Calculated properties

compound, symmetry, system, theory, remark, result, experiment
galenobismutite (Bi2PbS4), -, -, "AMSET without the carriers' screening of phonons (r2SCAN's bands fitted to HSE06's, with spin-orbit coupling)", -, "AMSET electron drift mobility at T = 900 K 7 cm²/Vs; (S²σ)_max (n-type, T = 900 K, AMSET) 3.2 μW/(cm K²); AMSET thermopower at n = 10¹⁹ cm⁻³ and T = 900 K -368 uV/K; peak n-type ZT at 900 K with an assumed lattice thermal conductivity 0.25; AMSET electron mobility along the second-best axis at 900 K 5 cm²/Vs; polar optical phonon scattering rate of electrons in the pure crystal at 900 K 329.3 per ps", -
Fe2Si2U, I4/mmm, -, r²SCAN, -, enthalpy of formation -0.4 eV atom⁻¹, -
defect chalcopyrite cadmium gallium telluride, -, start: r²SCAN, G₀W₀@r2SCAN, -, smallest direct quasiparticle gap from G0W0 on top of r2SCAN 2.28 eV; difference between the direct and fundamental band gaps (G0W0 from r2SCAN) 0.00 eV, -
Suzuki-type Br8MgNa6, -, -, HSE, -, calculated E_g 5.5 eV, -
LiSc3O4, I4/mmm, spin-orbit: if heavy, r²SCAN, -, "electrical resistivity of a square nanowire 8 nm wide at 300 K (r2SCAN, with any SOC correction) 24.6 micro-ohm cm", -
BaCdGeTe4, Ama2, -, r2SCAN+rVV10, -, compression modulus 26 GPa, -
Cs3F6Y, I4/mmm, -, r2SCAN0, -, enthalpy of formation -3.6 eV atom⁻¹, -
Cr2Fe15Sm2, R-3m, -, "r2SCAN+DMFT at 600 K with a fixed double counting, paramagnetic, from the conductivity under 0.5 eV", -, plasma energy ħω_p from σ_1(ω) below 0.5 eV in dynamical mean-field theory 4.75 eV, -
O6Sn5, P21/c, -, r2SCAN+rVV10, -, energy separation to the next conduction band at the CBM 0.22 eV; smallest separation ΔE_min to the next band for near-edge hole states 0.04 eV; effective hole mass m_h* along the direction of smallest mass 0.54 m₀; hole effective mass in the heaviest direction 2.72 m₀; depth of the highest opposite-spin valence state below the valence band maximum 0.00 eV; splitting between the top two valence bands at the VBM 0.92 eV, -
NdCo2In, Pmma, -, r²SCAN, 4f moments left out; the magnetic order is undecided, largest site-resolved magnetic moment 2.02 μB; μ_0M_s 0.55 T; abs(P(E_F)) 16 %; FM stabilisation energy against the most favourable competing order 0.0 meV per magnetic atom, -
Mg5O6V, C2/m, "temperature: 300, mass of: V, mass: 24.3", "Boltzmann equation in r2SCAN+U, with V's mass set to 24.3", without scattering by spins, "κ_l,avg (300 K, BTE, r2SCAN+U, mass of one element modified) 35.90 W/m-K; maximum directional κ_lat at T = 300 K from the phonon BTE with r²SCAN+U force constants and an artificial mass for one element 38.86 W/m-K; minimum over directions of the lattice thermal conductivity κ_l at 300 K from r2SCAN+U Boltzmann transport with mass substitution on one element 33.33 W/m-K; ratio of highest to lowest directional lattice thermal conductivity at 300 K from the Boltzmann transport equation with r2SCAN+U and a modified atomic mass for one element 1.17; mean lattice thermal conductivity κ_l at 300 K with all elements monoisotopic and one assigned a different mass (Boltzmann transport, r2SCAN with a Hubbard U) 38.85 W/m-K; a-axis lattice thermal conductivity at 300 K (BTE, r2SCAN+U, atomic mass of one element modified) 37.55 W/m-K", -
Mn3Nd2S12Sb4, P-1, -, "r2SCAN with the gap of HSE06, with independent particles", -, "film extinction coefficient at 248 nm 2.21; n (film, λ = 248 nm) 2.95", -
NaPt2Se3, P63mc, -, r²SCAN, -, G-modulus 17 GPa; elastic modulus (E) 44 GPa, -
ilmenite-type LiNbO3, R-3, -, r2SCANh, -, ε_s 21, "LiNbO3 (R3c): static permittivity 28 (single crystal, 298 K, component along modulating field)"
Na2ZnSiO4 (sodium zinc orthosilicate), Pc, -, "a photodiode's simulation (drift-diffusion, with HSE06's gap and AMSET on r2SCAN's bands)", "for evenly absorbed light, since the calculation absorbs none", PD bandwidth 1.19 GHz; J_sat 352.2 A/cm², -
N5Sc8, R-3m, spin-orbit: if heavy, r2SCAN with the coupling to phonons, -, "r2SCAN electronic specific heat coefficient γ, including any spin-orbit correction 20.32 mJ/(mol K²)", -